compound & system & functional & remark & result \\
\hline
hydroxylated m-HfO$_2$(-111) (2.3 terminal OH/nm², 2.3 bridging OH/nm²) & reaction O-H* + MoO2Cl2 → O-MoO2Cl* + HCl at a full inhibitor layer of (dimethylamino)trimethylsilane (bound by SiMe3(NMe2) + H* → SiC3H9* + C2H7N; 3.1 per nm²), 1.31 nm² cell, gas at 10 Pa & transition-state theory on rev-vdW-DF2//r2SCAN+rVV10 & not checked against measurements; from a constrained structure, not a true saddle; the products lie above the transition state; with estimated vibrations & lg(k/s⁻¹) for the reaction starting from the adsorbed state, 400 °C 1.3 \\
amorphous SiO2 with 4.1 OH per nm² & reaction O-H* + MoO2Cl2 → O-MoO2Cl* + HCl at a full inhibitor layer of octylphosphonic acid (bound by OctPO3H2 + OH* → PC8H18O3* + H2O; 4.1 per nm²), less one molecule per cell,, 1.45 nm² cell, gas at 10 Pa & transition-state theory on optB88-vdW//r2SCAN+rVV10 & not checked against measurements; from a constrained structure, not a true saddle; one patch of a glass that a learned potential made; the reference layer relaxed to a lower form; the slab has a lower form; the top may be a constrained point on the way into the layer; with estimated vibrations & lg(k/s⁻¹) for the reaction starting from the adsorbed state, 400 °C 10.5; log10 of the reverse rate constant in s⁻¹ at 400 °C 11.4; log10 of the reaction probability at 400 °C -3.1 \\